Calculated properties

DFT (r2SCAN) gives Au3 Bi2 In2 in C2/m a shortest interatomic distance of 2.813 Å.
RPA@r²SCAN predicts that Mg2 Ni1 O4 Zn1 in Cmmm (remark: not the ground state) has an E_form of -2.2 eV per atom.
r²SCAN+SOC gives Hf substituting for Sc in SrMgSc2Au4 in R-3m (1 in 8) an average DOS within approximately ±0.4 eV of the Fermi level of 0.536 states/eV per atom.
mBEEF predicts that the (110) face of Pt2 Sc1 Si1 in Cmcm (3.4 Å slab) has a workfunction of 3.0 eV.
hybrid DFT (HSE06) gives N3 Ta1 Zr1 in Pnma a mean atomic volume of 11 Å³ per atom.
vdW-DF-cx gives the (110) surface of MgHfNiZn in F-43m (11.1 Å film) a workfunction of 3.6 eV.
DFT (r2SCAN) predicts that Ca1 Mg1 N3 Nb1 in C2 has a mean interatomic distance between calcium and its 5 nearest neighbouring atoms of 2.316 Å and a mean interatomic distance between magnesium and its 5 nearest neighbouring atoms of 2.301 Å.
optB88-vdW gives a (100)-oriented slab of Sb1 Sc5 Se5 (about 12 Å thick, orientation given in the ordered crystal's axes, with aluminum in place of the outermost scandium) a workfunction of 5.6 eV.
DFT (r2SCAN) gives neutral interstitial Se in Mg1 Sc1 Se2 in P-3m1 (36-site supercell) a maximum host-atom displacement of 1.679 Å.
DFT (PBEsol) gives B2 Co1 Fe4 Si1 in Fmmm (remark: doubtful: it relaxed to a cell whose proportions differ from the given one's by over 8%) an average DOS within approximately ±0.4 eV of the Fermi level of 0.982 states/eV per atom, a near-EF spin polarization of -41.48 % and a largest atomic spin magnetic moment of 1.460 μB.
DFT-LDA predicts that Rh2 Ta1 in Cmcm (remark: doubtful: it includes the strain energy of another functional's geometry) has an E_form of -0.5 eV per atom.
SevenNet-l3i5 (machine-learned potential) gives Ag1 Au1 In1 Pd1 in I-4m2 an E_form of -0.3 eV per atom.
HSE12s predicts that the (110) face of Cd1 F6 Mg1 Rb2 in Fm-3m (9.0 Å slab) has a computed band gap of 5.4 eV.
Measurements on bulk Al2 Se3 (wurtzite, P63mc) find a band gap of 3.1 eV (298 K). GW (G₀W₀@r²SCAN) gives the (110) face of Al2 Se3 in Imm2 (14.5 Å slab) a computed band gap of 3.9 eV.
EV93 gives a neutral As vacancy (site 1 of 3) in Al1 As3 Ga5 P3 in P3m1 (36-site supercell) (remark: doubtful) a net spin magnetic moment per cell of 0.971 μB.
DFT (r2SCAN) predicts that Ag1 Na1 O7 Te2 in Imma has an average DOS within approximately ±0.4 eV of the Fermi level of 0.186 states/eV per atom and a ΔH_mix relative to Ag2Te2O7 (Imma) and Na2Te2O7 (Imma) of -5.604 meV per atom.
DFT (r2SCAN) predicts that TiCo6Si6 in P6/mmm has a mean atomic volume of 11 Å³ per atom.
DFT (r2SCAN) predicts that the (110) surface of CoAgCu4 in P4mm (5.5 Å film) has a magnetic moment of 0.3 μ_B/atom.
DD-RSH-CAM gives a substitutional Bi impurity at the Te site (site 1 of 3) in Hg1 Te5 Zn4 in I-4m2 (site fraction 1/25) (remark: doubtful) a net spin magnetic moment per cell of 1 μB.
HSE12 gives a substitutional I impurity at the Se site (site 2 of 4) in Se4 Ta2 Te2 W1 in P3m1 (site fraction 1/16) (remark: doubtful: the cells may differ in a second way, such as a distortion that only some of them made, so their differences needn't come from the stated change) an average DOS within approximately ±0.4 eV of the Fermi level of 0.267 states/eV per atom.
DFT (r2SCAN) predicts that MgY2GeO6 in R-3 has an electron effective mass of 2.41 m₀.
HSEsol predicts that the (100) surface of Cd2ZnSeTe2 in I-4m2 (8.8 Å film) has an electron affinity χ of 3.7 eV.
DSH predicts that C1 N1 in Pnnm has a computed largest spacing between adjacent energy levels near the Fermi level of 5.958 eV and a computed energy gap between occupied and unoccupied states of 5.958 eV.
r²SCAN+rVV10 gives the (010) surface of Sc3RhGaAl2Sn2 in Amm2 (6.0 Å film) a specific surface energy of 1.3 J/m2.
DFT (PBEsol) predicts that Mo1 N4 Nb3 in Amm2 has an average DOS within approximately ±0.4 eV of the Fermi level of 0.292 states/eV per atom.
Experiment gives Ga0.2In0.8P (alloy, F-43m) a band gap of 1.54 eV (single crystal, 300 K, direct, absorption). PBEsol+D3(BJ) predicts that Ga1 In4 P5 in I-4 has a computed largest spacing between adjacent energy levels near the Fermi level of 0.689 eV and a computed energy gap between occupied and unoccupied states of 0.689 eV.
hybrid DFT (HSE06) gives the (110) face of Nb5 Se4 in I4/m (20.9 Å slab) an average DOS within approximately ±0.2 eV of the Fermi level of 0.368 states/eV per atom.
SOGGA11 predicts that Bi1 La1 Se4 Tl2 in P2/m has an E_form of -0.9 eV per atom.
PBEsol+DMFT predicts that O1 Ti6 in Cmmm has a maximum dynamically screened moment of a d shell in the paramagnetic state of 0.158 μB, a largest equal-time local magnetic moment of any d shell of 1.658 μB and a mass enhancement m*/m of 1.255.
DFT (PBEsol) predicts that the (010) surface of GdSi in Pnma (5.8 Å film) has a magnetic moment of 3.7 μ_B/atom.
DFT (r2SCAN) gives Hf1 Pd2 Zr3 in P4mm an average DOS within approximately ±0.4 eV of the Fermi level of 0.662 states/eV per atom.
DFT (r2SCAN) predicts that Co6Cu in C2/m has a minimum optical phonon frequency ω_min at the Γ point (imaginary modes negative) of 128.9 1/cm.